Sr2MgSn3 (space group Cm, #8) / vdW-DF3-opt1 / enthalpy of formation: -0.57 eV per atom